According to r2SCAN+DMFT at 600 K with a fixed double counting, paramagnetic, with an assumed rate for phonons, Al10 Fe21 Ta9 (space group P4/mmm) (remark: sensitive to the assumed scattering) has a thermopower S (DMFT, PM phase, 600 K) of -81 μV K⁻¹.